Simulation summary

Within DFT-r2SCAN, Mg2Pd6Pt in P42/mnm (remark: the magnetic order is undecided) is found to have a total magnetic moment per atom of 0.06 μB per atom. Within DFT-r2SCAN, SrC2 in Cmcm, no. 63 is found to have a total magnetic moment per atom of 0.00 μB per atom. Within DFT-PBEsol, InCuLa2 in Fm-3m, no. 225 is found to have a total magnetic moment per atom of 0.00 μB per atom. BaVS3 in Cmcm was studied in r²SCAN+rVV10 (remark: the magnetic order is undecided), where its total magnetic moment per atom equals 0.00 μB per atom.